Simulation summary

optPBE-vdW run on CdZnSi2As4 (I-4), Hg substituting for Zn, 1 in 8 (remark: doubtful: it includes the strain energy of another functional's geometry) finished: substitution energy = 0.98 eV